Computed values

Crystal, Space group, System, Method, Remark, "d_min(Ba–O), q = 0 [angstrom]", "off-center distance of the Ba dopant, charge state 0 [angstrom]"
ZrO2, Pca21, Ba on Zr's site, DD-RSH-CAM, this charge state isn't settled, 2.45, 0.42